Calculated properties

We ran GAM on Mg4SnSiO8 (P3m1) and found that its calculated widest gap near the Fermi level is 2.884 eV and its calculated gap between filled and empty levels is 2.884 eV.

We ran HSE12s on a neutral Pd-on-Ag antisite defect in Ga₂AgPd₂Sc (P-3m1, trigonal) (simulation box of 36 atoms) and found that its density of states within about 0.4 eV of the Fermi level is 0.339 states/eV per atom.